Compound, Symmetry, Case, Method, Remark, Result
RbK4CuAs2, R-3m, on the lattice of RbK4CuSb2, HSE, -, mean distance to the nearest neighbour 3.146 Å; mean distance from the As site to its first shell of neighbours 2.369 Å
Sr₂PtCd₃Ga₄, P4̄m2, in the unit cell of Sr₂PtZn₃Ga₄, r²SCAN, -, mean distance to the nearest neighbour 2.703 Å; mean distance from the Cd site to its first shell of neighbours 2.586 Å
monoclinic WO3, P21/c, +1.5% shear strain between [010] and [001], HSE, -, mean distance to the nearest neighbour 1.778 Å; shortest distance from O to its first shell of neighbours 1.760 Å; longest distance from O to its first shell of neighbours 1.963 Å
Ba₂FePbO₆, Fm3̄m, -, GGA-PBEsol, not the ground state; doubtful, mean distance to the nearest neighbour 2.121 Å
AgCu₂, Cmcm, "+4.5% shear, axes [100] and [010]", r²SCAN, -, mean distance to the nearest neighbour 2.489 Å; shortest distance from Cu to its first shell of neighbours 2.446 Å; longest distance from Cu to its first shell of neighbours 3.129 Å
W₂Ir₃Ru₃, P3̄m1, in the unit cell of Nb₂Ir₃Ru₃, r²SCAN, -, mean distance to the nearest neighbour 2.701 Å; mean distance from the W site to its 12 nearest neighbours 2.750 Å
Pd3Co2, Cmmm, spins 120° spiral, GGA-PBEsol, -, mean distance to the nearest neighbour 2.472 Å
MgLa2SiO6, R-3, "-3.6% biaxial strain in the (0001) plane, other dimensions held", HSE, -, mean distance to the nearest neighbour 1.923 Å; shortest distance from La to its first shell of neighbours 2.493 Å; longest distance from La to its first shell of neighbours 2.706 Å
HfTiO₄, Cmmm, in the unit cell of HfGeO₄, HSE, -, mean distance to the nearest neighbour 1.944 Å; mean distance from the Ti site to its 6 nearest neighbours 1.945 Å
PbSn₄HgSe₆, P2/m, "(010) biaxial strain, ε∥ = +3%, ε⊥ = 0", r²SCAN, -, mean distance to the nearest neighbour 2.966 Å; shortest distance from Pb to its first shell of neighbours 3.085 Å; longest distance from Pb to its first shell of neighbours 3.146 Å
BaAg₂GeS₃Se, P2₁, "(100) biaxial strain, ε∥ = -3%, ε⊥ = 0", HSE, -, mean distance to the nearest neighbour 2.403 Å; shortest distance from Se to its first shell of neighbours 2.331 Å; longest distance from Se to its first shell of neighbours 2.790 Å
Si₂PN₃, P2₁, in the unit cell of Ge₂PN₃, r²SCAN, -, mean distance to the nearest neighbour 1.689 Å; mean distance from the Si site to its 3 nearest neighbours 1.845 Å
AgW₃, Fm3̄m, in the unit cell of FeW₃, GGA-PBEsol, -, mean distance to the nearest neighbour 2.667 Å; mean distance from the Ag site to its 8 nearest neighbours 2.667 Å
Pt5PdS12, C2/m, "+1.6% uniaxial strain along [100], other dimensions held", r2SCAN+D3(BJ), -, mean distance to the nearest neighbour 2.389 Å; shortest distance from Pd to its first shell of neighbours 2.394 Å; longest distance from Pd to its first shell of neighbours 2.402 Å
Cu₅Ag₅Sn₂, Pmmm, in the unit cell of Ag₅Pd₅Sn₂, r²SCAN, -, mean distance to the nearest neighbour 2.762 Å; mean distance from the Cu site to its 12 nearest neighbours 2.802 Å
Sr₂Fe₄GeP₃, Amm2, "+1.5% shear, axes [100] and [010]", r²SCAN, -, mean distance to the nearest neighbour 2.385 Å; shortest distance from Ge to its first shell of neighbours 2.305 Å; longest distance from Ge to its first shell of neighbours 2.317 Å
V₂Mn₃CoGe₂, R3m, in the unit cell of V₂Mn₃CoSn₂, GGA-PBEsol, -, mean distance to the nearest neighbour 2.511 Å; mean distance from the Ge site to its 8 nearest neighbours 2.563 Å
Lu₂O₃, Cmcm, "(010) biaxial strain, ε∥ = -3%, ε⊥ = 0", r²SCAN, -, mean distance to the nearest neighbour 2.168 Å; shortest distance from Lu to its first shell of neighbours 2.127 Å; longest distance from Lu to its first shell of neighbours 2.595 Å
LuS₂, P2₁/c, in the unit cell of GdS₂, GGA-PBEsol, -, mean distance to the nearest neighbour 2.551 Å; mean distance from the Lu site to its 9 nearest neighbours 2.873 Å
Co₂Al₃Ni₃, Pm, in the unit cell of Co₂Pd₃Ni₃, r²SCAN, -, mean distance to the nearest neighbour 2.485 Å; mean distance from the Al site to its 12 nearest neighbours 2.628 Å
NiV₂Ge₂, C2/m, in the unit cell of NiTi₂Ge₂, r²SCAN, -, mean distance to the nearest neighbour 2.420 Å; mean distance from the V site to its first shell of neighbours 2.779 Å
MoN, Pnma, "-2.4% [001] uniaxial strain, lateral dimensions fixed", r²SCAN, -, mean distance to the nearest neighbour 2.141 Å; shortest distance from Mo to its first shell of neighbours 2.141 Å; longest distance from Mo to its first shell of neighbours 2.195 Å
NiCu2Sn4, R-3m, "-4.5% biaxial strain in the (0001) plane, other dimensions held", r²SCAN, -, mean distance to the nearest neighbour 2.524 Å; shortest distance from Ni to its first shell of neighbours 2.469 Å; longest distance from Ni to its first shell of neighbours 2.572 Å
ZrTiV₃Ni, R3m, in the unit cell of ZrTiV₃Ir, r²SCAN, -, mean distance to the nearest neighbour 2.686 Å; mean distance from the Ni site to its 6 nearest neighbours 2.564 Å